DFT results

formula, space group, case, method, conduction band minimum below the vacuum level [eV]
(112̄0) Hg₂SeTe surface, No. 160, 6.7 Å slab, HSEsol, 4.25